First-principles data

transition-state theory on HSE06-D3(BJ)//r2SCAN+rVV10 run on Si0.5Ge0.5(100)-(2×1), with one H on each dimer atom, reaction Si-H* + MgCp2 → Si-Mg(C5H5)* + CpH (ligand exchange on a hydrogen-ended surface), 1.22 nm² cell (remark: not checked against measurements; one random arrangement of the alloy) finished: base-10 logarithm of the rate constant (s⁻¹) at 100 °C, with the adsorbed state as the initial state = -3.0, base-10 logarithm of the rate constant (s⁻¹) at 200 °C, with the adsorbed state as the initial state = 0.3, base-10 logarithm of the rate constant (s⁻¹) at 300 °C, with the adsorbed state as the initial state = 2.5, base-10 logarithm of the rate constant (s⁻¹) at 400 °C, with the adsorbed state as the initial state = 4.1
HISS run on a-In-Nb-O (In:Nb = 5:1) containing an H_i defect, site-averaged (remark: a learned potential made the glass; not checked against measurements) finished: lowest single-hop barrier for proton transfer to another O, charge +1 = 0.73 eV
r2SCAN+rVV10 run on hydroxylated monoclinic ZrO2(001), with 7.5 bridging OH per nm², band of the antisymmetric Zr-O stretch of O bonded to Hf and two Zr (mixed with the skeletal bend at Hf bonded to three Cl and three O; one mode per cell) at the reacting site after the step O-H* + HfCl4 → O-HfCl3* + HCl, 1.1 nm² cell (remark: not checked against measurements; the product may have lower forms; less sure, as it couples to atoms that were held) finished: infrared intensity I_⊥ (per cell, field perpendicular to the surface plane) = 11 km/mol
G₀W₀@r2SCAN + r2SCAN+rVV10 relaxation energies run on 3R-molybdenum(IV) sulfide, interstitial C (C_{i}) (remark: a lower state may be missing; not converged with the cell's size; not checked against measurements) finished: double acceptor level (2−/−) above E_v = 1.13 eV
PBEsol ΔSCF on r2SCAN+rVV10 geometries run on fluorinated monoclinic HfO2(-111) surface (18.3 F/nm²), surface Hf atom (bonded to 3 O, 4 F and H; 2.2 Å below the adsorbate-free surface's top heavy atom) beside intact adsorbed trisilylamine, areal coverage of 0.76 per square nanometer (remark: its lab check passed, but had no case like this; the surface is metastable, as it has a lower form; its calibration, in a metal, may not carry over; a bond of the surface opens; less sure, as electrons probably drifted into a level that the hole pulls down; less sure for a transition metal in a compound) finished: Hf 4f7/2 core-level binding energy (CLBE, from the surface's pre-adsorption vacuum level, aligned to one measured peak) = 24.04 eV
DD-RSH-CAM run on Si2CN4 in Aea2, Pd on Si's site finished: shortest Pd–N separation, defect charge -4 = 2.05 Å, palladium displacement from the lattice site in the -4 charge state = 0.67 Å
DFT-PBEsol run on Zn at the fcc Rh Σ9 (114)[1-10] symmetric tilt GB, 1.23 nm² per solute atom (remark: only its sign in r2SCAN was checked against measurements; the fracture surfaces are metastable) finished: solute-induced change in the work of separation per solute atom in the Rice-Wang model, lowest-energy site on either fracture surface (negative = embrittling) = -0.68 eV
r2SCAN+rVV10 run on non-polar Pbcn phase of HfO2 with 6.25% of the cations replaced by Mg and 6.25% by W, fully relaxed, single Hf28Mg2W2O64 SQS (remark: not checked against measurements) finished: shortest axis of the pseudocubic unit cell = 4.875 Å, intermediate pseudocubic lattice parameter = 5.187 Å, length of the longest pseudocubic cell edge = 5.704 Å
optB88-vdW//rev-vdW-DF2 run on the reaction CoCp(CO)2* → Co(cyclo[CCHCHCHCH])(CO)2* + H* on Co/Si-terminated CoSi2(110) (remark: this method puts whole depositions too far uphill) finished: Δ_rE for separately adsorbed species = -0.44 eV
DD-PBE0 on HSE06 geometries run on magnesia, substitutional Hg on the Mg site (Hg_{Mg}), charge -1, spin 1/2, about Oh symmetry, nucleus: Mg with 6 O at 2.10 to 2.11 Å, 5.15 Å from the atom with the most spin, mean of 24 alike finished: e²qQ/h for ²⁵Mg = 0.46 MHz, net unpaired spin inside the atomic Voronoi polyhedron = 0.000 electrons
binary-encounter-Bethe (BEB) theory on G0W0 levels//ωB97X-D3(BJ) run on gaseous Mo(EtCp)H2, name: (ethylcyclopentadienyl)dihydridomolybdenum (remark: not checked against measurements) finished: σ_ion (total, electron impact, 8 eV) = 0.0350 Å², σ_ion (total, electron impact, 10 eV) = 0.776 Å², σ_ion (total, electron impact, 12 eV) = 2.40 Å², σ_ion (total, electron impact, 15 eV) = 5.36 Å², σ_ion (total, electron impact, 20 eV) = 10.8 Å², σ_ion (total, electron impact, 30 eV) = 18.2 Å²
transition-state theory with Eckart tunneling on PW6B95-D3(BJ)//ωB97X-D3(BJ) run on gas-phase reaction Hf(MeCp)2(CH3)2 + Si(NH2)4 → Hf(MeCp)(CH3)2(NH2) + Si(NH2)3(cyclo[C(CH3)CHCHCHCH]), second reactant: a molecular model of an amino group; surface modeled: silicon nitride (remark: not checked against measurements; another of the model's groups binds in the highest saddle, which may lie too low) finished: base-10 logarithm of the limiting high-pressure rate constant k_∞ in cm³ molecule⁻¹ s⁻¹ at 100 °C = -40.0, base-10 logarithm of the limiting high-pressure rate constant k_∞ in cm³ molecule⁻¹ s⁻¹ at 200 °C = -35.1, base-10 logarithm of the limiting high-pressure rate constant k_∞ in cm³ molecule⁻¹ s⁻¹ at 300 °C = -31.8, base-10 logarithm of the limiting high-pressure rate constant k_∞ in cm³ molecule⁻¹ s⁻¹ at 400 °C = -29.5
RPBE ΔSCF on r2SCAN+rVV10 geometries run on bare Ru(0001), C atom (bonded to O and 3 C) of intact adsorbed tBuOH, coverage 0.99 per nm² (remark: not checked against measurements) finished: core-level C 1s binding-energy shift (relative to C bonded to O and 3 C in gaseous tBuOH, after adding the adsorbate-free surface's work function) = -0.48 eV
PBE0-D3(BJ)//ωB97X-D3(BJ) run on gaseous Ru(CO)3(NCMe), name: (acetonitrile)tricarbonylruthenium (remark: not checked against measurements) finished: vertical detachment energy of the isomerized anion = 1.94 eV
RPBE on rescaled rev-vdW-DF2 geometries run on single Sc_Si defect 1.9 Å beneath the Si-terminated TaSi2(10-12) surface (remark: the same calculation in rev-vdW-DF2 missed its lab check on pure metals) finished: E_f(Sc_Si) with respect to solid Sc and Si = 1.77 eV, impurity segregation energy, E(this site) − E(same site type 4.2 Å deep) = 0.36 eV
DFT-r2SCAN run on non-crystalline Ga-Zn oxide of metal composition Ga:Zn = 2:1, Ga atom (bonded to 4 O; to 5 O without the defect; 2.55 Å from the defect) at an O vacancy (charge +2; the missing O was bonded to 2 Ga and 1 Zn; nearest metals Zn at 1.7 Å, Ga at 2.2 Å, Ga at 2.6 Å, Ga at 3.1 Å and Zn at 3.1 Å) (remark: such values missed their lab check; a learned potential made the glass; includes a lasting rearrangement of the glass) finished: gallium-71 quadrupolar coupling C_Q = 21.6 MHz, EFG tensor asymmetry = 0.27
ωB97M-V/C-PCM//B3LYP-D4 run on oxidation of the Si-Si bond of SiH2-Si by H2O2 with F⁻ in water, on an edge of a ten-atom silicon cage capped with H as on a (100) face (cluster model), multi-step oxidation pathway, 3 extra explicit waters, 1 mol L⁻¹ pre-associated etchant (remark: this method missed its lab check; the change with temperature is unreliable) finished: per-bond log10 TST rate (rate in s⁻¹) for 1 M preassociated etchant at T = 80 °C = -2.5
DFT-r2SCAN run on amorphous multicomponent oxide with In, Ga and Zn cations in a mole ratio of 2:1:3, O atom (bonded to 2 In and 1 Zn; 3.51 Å from the defect) at an O vacancy (charge 0; the missing O was bonded to 3 In; nearest metals In at 1.9 Å, In at 2.0 Å, In at 2.6 Å, Ga at 2.7 Å and Ga at 3.2 Å) (remark: not checked against measurements; a learned potential made the glass; with the core hole its sign may differ) finished: initial-state O 1s core-level shift (CLS) from the mean O binding energy in the defect-free film = -0.20 eV, initial-state chemical shift of the O 1s XPS binding energy from the same atom's defect-free value = 0.14 eV
B3LYP-D4/C-PCM run on third transition state in the aqueous cleavage of the Ge-N bond of GeF3-NHGe(OH)3 (a cluster model of the oxidised surface of a nitride of Ge) by HCl, 3 further explicit waters, etchant at 1 mol/L, its parts already together, associative path; at this point: Ge-O forms finished: r(Ge–N_leaving) = 2.017 Å, imaginary frequency magnitude = 61 cm^-1, incipient Ge–O bond length = 3.186 Å, angle between the forming bond and the leaving-group bond = 92 degrees
HSE06 on r2SCAN+rVV10 geometries run on layered hexagonal (held flat) AlN with Be on 12.5% of the cation sites and Ti on 12.5% of the cation sites, stress-free, one quasi-random Al36Be6Ti6N48 cell (remark: not checked against measurements) finished: energy difference from the wurtzite phase, E − E_wurtzite = 146.0 meV per formula unit
transition-state theory on PBEsol with r2SCAN+rVV10's prefactor run on single V atom adsorbed on clean GaN(10-10) (remark: the same calculation in r2SCAN+rVV10 missed its lab check on barriers; the adatom is metastable, as it's lower once it enters or rearranges the surface; assumes that the spin changes freely along the path; functionals disagree on its spin) finished: surface-diffusion hop rate per path, lowest-barrier direction, 25 °C = 0.011 s⁻¹, surface-diffusion hop rate per path, lowest-barrier direction, 100 °C = 11 s⁻¹, surface-diffusion hop rate per path, lowest-barrier direction, 250 °C = 28000 s⁻¹, surface-diffusion hop rate per path, lowest-barrier direction, 400 °C = 2.2e+06 s⁻¹
HSE06 on r2SCAN geometries run on non-crystalline In-Ga oxide of metal composition In:Ga = 2:1, Ga atom (bonded to 4 O; 2.85 Å from the defect) at interstitial H (charge +1; as a hydroxyl; nearest metals Ga at 2.4 Å, In at 2.6 Å, Ga at 2.8 Å, Ga at 2.9 Å and In at 3.0 Å) (remark: such values missed their lab check; a learned potential made the glass) finished: gallium-71 quadrupolar coupling C_Q = -18.0 MHz
rev-vdW-DF2 run on CH4 adsorbed on Al-terminated NiAl(100) (remark: this method missed its lab check) finished: adsorption energy (negative values indicate binding) = -0.10 eV
r2SCAN on HSE06 geometries run on alpha-aluminium oxide in R-3c, #167, substitutional N on the O site paired with substitutional Y on the Al site (N_{O}–Y_{Al}), charge 0, spin 1/2, about C1 symmetry, nucleus: Al with 5 O at 1.86 to 2.00 Å and 1 N at 1.88 Å, 1.88 Å from the atom with the most spin finished: aluminum-27 nuclear quadrupole coupling eQV_zz/h = -7.50 MHz, net unpaired spin inside the atomic Voronoi polyhedron = -0.002 electrons